First-principles data

Na4InBr5 (space group I4/m), (001) surface, 12.2 Å film
functional: r2SCAN+rVV10
ionization potential (IP): 5.20 eV